{"formula": "amorphous In-Zn mixed oxide with a molar In-to-Zn ratio of 5:1", "case": "interstitial H (charge 0; as H on metal; nearest metals In at 2.0 Å, In at 2.1 Å, Zn at 3.1 Å, In at 3.2 Å and In at 3.5 Å)", "xc": "LAK on r²SCAN geometries", "remark": "not checked against measurements; a learned potential made the glass; the structure isn't a minimum in HSE06; this form is never the stable one in HSE06", "square root of the second central moment of the full EPR spectrum due to In, Ga and H hyperfine interactions [mT]": 45.4, "rms width of the whole ESR spectrum from In, Ga and H hyperfine coupling with the dominant nucleus omitted [mT]": 31.9, "spin participation ratio (as a fraction of a cell of about 170 atoms)": 0.036}
{"formula": "polar o-Hf0.5Zr0.5O2 with 6.25% of the cations replaced by Er and 1.56% of the O sites left vacant as compensation", "case": "zero stress, single Hf15Zr15Er2O63 SQS, homogeneous polarization switching via the tetragonal phase", "xc": "DFT (LDA)", "remark": "the same calculation in r2SCAN+rVV10 missed its lab check; real films switch at far lower fields", "ideal coercive field from the steepest point of the switching energy profile, forward [MV/cm]": 9.6, "intrinsic coercive field from the maximum slope of the switching path, backward [MV/cm]": 8.4}
{"formula": "reaction OsOCl4(g) + e⁻ → OsCl4⁺(g) + O(g) + 2e⁻", "xc": "PBE0-D3(BJ)//ωB97X-D3(BJ)", "remark": "not checked against measurements", "thermodynamic energy threshold E_thr at 0 K [eV]": 13.42}
{"formula": "amorphous In-Ga-Zn-O (In:Ga:Zn = 1:3:6)", "case": "O atom (bonded to 1 In, 1 Ga and 2 Zn at 1.87 to 2.24 Å) (the lower in coupling of 2 such), defect-free, melt-quenched sample 3", "xc": "DFT (r2SCAN)", "remark": "such values missed their lab check; a learned potential made the glass", "¹⁷O QCC (C_Q) [MHz]": -3.48, "η (EFG)": 0.74}
{"formula": "methylated amorphous SiO2 with 2.8 Si-CH3/nm² and 1.4 OH/nm² (model of SiOCH)", "case": "reaction O-H* + GeCl4 → O-GeCl3* + HCl, supercell area of 1.45 nm²", "xc": "HSE06-D3(BJ)//r²SCAN+rVV10", "remark": "not checked against measurements; one patch of a glass that a learned potential made; the slab may have a lower form", "reaction energy from the separated reactants to the adsorbed products [eV]": -0.36, "reaction energy from the separated reactants to the separated products [eV]": -0.05, "ΔE_des (gaseous product) [eV]": 0.31}
{"formula": "rutile O2Sn", "case": "point defect Pd_Sn, charge 0, atom: Sn with 6 O at 2.05 to 2.07 Å, 3.2 Å from the defect", "xc": "DFT (r2SCAN)", "net Bader charge on Sn in the ground state [e]": 2.57, "shift in the QTAIM atomic charge of Sn from its value in the defect-free crystal [e]": -0.01}
{"formula": "AlB2-type B2Hf", "sg": "P6/mmm", "xc": "r²SCAN+rVV10//rev-vdW-DF2", "remark": "not checked against measurements", "free energy of formation at 200 °C from harmonic phonons [eV atom⁻¹]": -1.083, "free energy of formation at 300 °C from harmonic phonons [eV atom⁻¹]": -1.079, "free energy of formation at 400 °C from harmonic phonons [eV atom⁻¹]": -1.076}
{"formula": "gas-phase reaction SiMe3(NEt2) + H2O → SiMe3(OH) + HNEt2", "xc": "PBE0-D3(BJ)", "remark": "not checked against measurements", "ΔH_298K for the reaction [kJ/mol]": -46.3, "entropy change of the reaction at 298 K and 1 bar [J/(mol K)]": 30}
{"formula": "O_i in a-In-Ga-Zn-O (In:Ga:Zn = 1:4:1)", "case": "site with a peroxide local minimum at q = 0, O–cation distances 2.19 Å (In) and 2.19 Å (In) at one end, 1.87 Å (Ga) and 2.27 Å (In) at the other", "xc": "DD-PBE0", "remark": "a learned potential made the glass; not checked against measurements, and a related check on crystals missed; a single hole may be bound too weakly; one site in one model; includes a lasting rearrangement of the glass; a lower form of another sort isn't counted", "U_eff [eV]": -0.82}
{"formula": "amorphous In-Ga-Zn-O (In:Ga:Zn = 3:1:1)", "case": "O atom (bonded to 3 In and 1 Ga at 1.98 to 2.45 Å), defect-free, melt-quenched sample 2", "xc": "r²SCAN with semicore states", "remark": "such values missed their lab check; a learned potential made the glass", "¹⁷O QCC (C_Q) [MHz]": -1.49}
{"formula": "[Zn(SO4)(H2O)5]⁰(aq)", "case": "octahedral, singlet, ligand bound by 1 sulfuryl O; ligand, in any protonation state: sulfate", "xc": "ωB97M-V/SMD//B3LYP-D4 with no outer waters", "intrinsic atomic orbital partial charge on zinc [e]": 1.57, "partial charge of the coordinated SO4 group in the intrinsic atomic orbital basis [e]": -1.72, "average IAO charge per water ligand [e]": 0.03, "maximum hydrogen IAO charge [e]": 0.434}
{"formula": "amorphous In-Ga-Zn-O (In:Ga:Zn = 2:3:1)", "case": "In atom (bonded to 6 O at 2.12 to 2.25 Å), defect-free, melt-quenched sample 1", "xc": "DFT (r2SCAN)", "remark": "such values missed their lab check, which had only other elements; a learned potential made the glass", "¹¹⁵In quadrupolar coupling constant C_Q [MHz]": 132, "η (EFG)": 0.55}
{"formula": "underdense amorphous InGaZnO4 of density 5.24 g/cm³", "case": "O atom (of a hydroxyl; neighbours Ga at 1.88 Å (which has 4 O), In at 2.15 Å (5 O); H at 0.993 Å; 0.99 Å from the defect) at an O vacancy holding two H (charge +2; as one H on metal and a hydroxyl; the missing O was bonded to 2 In and 2 Zn; nearest metals Zn at 1.9 Å, Zn at 2.0 Å, In at 2.3 Å, In at 2.7 Å and Ga at 3.5 Å)", "xc": "HSE06 ΔSCF on r²SCAN geometries", "remark": "a learned potential made the glass; without the cell's charged background, about 0.2 eV higher per unit of positive charge", "O 1s core-level shift (CLS) from the mean O binding energy in the pristine film [eV]": 1.12}
{"formula": "GaN(000-1) with co-adsorbed H on surrounding sites", "case": "reaction CH3* + H* → CH4(g) (recombinative desorption) at two neighbouring top atoms (N-CH3 and N-H), H on 3 of every 4 surface atoms, 1.05 nm² slab cell", "xc": "RPBE//r²SCAN+rVV10", "remark": "r2SCAN+rVV10 missed its lab check on barriers; a higher saddle may lie on the way; a spin crossing wasn't calculated; its electronic state is in doubt; the saddle covers only part of the step", "reverse activation energy from the adsorbed products [eV]": 0.46}
{"formula": "gas-phase dissociative electron attachment e⁻ + BCl(OH)2 → BCl(OH)⁻ (as loosely held pieces) + OH", "xc": "CCSD(T)//ωB97X-D3(BJ)", "remark": "not checked against measurements", "thermodynamic energy threshold E_thr at 0 K [eV]": 4.26}
{"formula": "TiO2 (structure type: anatase)", "case": "(112) thin film, -1% in-plane biaxial strain, C2/c, ideal anatase setting with a ≤ b, single domain, clamped cell, 0 K", "xc": "DFT (PBEsol)", "remark": "the same calculation in r2SCAN+rVV10 missed its lab check", "out-of-plane εr between E = −1 and +1 MV/cm": 57.0, "induced OOP polarization at a bias field of 1 MV/cm [μC/cm²]": 4.96, "out-of-plane Wst at 1 MV/cm [J/cm³]": 2.46}